DFT results

Calculations on LiSr2Be2AlO6 in P-3m1, trigonal with r2SCAN yield a net magnetization of 0.0 μB/atom.
With r2SCAN+rVV10, we obtain for TaICl3 in Immm a net magnetization of 0.0 μB/atom.
With PBE, we obtain for EuOs4B4 in P42/n, tetragonal a net magnetization of 0.0 μB/atom.
With PBE, we obtain for Ca2AuC2 in C2/m, monoclinic a net magnetization of 0.0 μB/atom.
Calculations on HgAu2S2 in P41212, tetragonal with r2SCAN+rVV10 yield a net magnetization of 0.0 μB/atom.
With r2SCAN+rVV10, we obtain for KTaN2 in P41212 a net magnetization of 0.0 μB/atom.
Calculations on wurtzite InN in P63mc with r2SCAN yield a net magnetization of 0.0 μB/atom.
With r2SCAN, we obtain for K2Cu3O6 in C2/m, monoclinic a net magnetization of 0.1 μB/atom.
Calculations on nickel cyanamide in P63/mmc, hexagonal with r2SCAN yield a net magnetization of 0.0 μB/atom.
Calculations on Li3Mn4O8 in C2/m, monoclinic with r2SCAN+U (remark: the magnetic order is undecided) yield a net magnetization of 0.0 μB/atom.
With r2SCAN, we obtain for Mn2Ni2Sb in P3m1 a net magnetization of 1.8 μB/atom.
Calculations on CeRhSi in P213, cubic with r2SCAN yield a net magnetization of 0.0 μB/atom.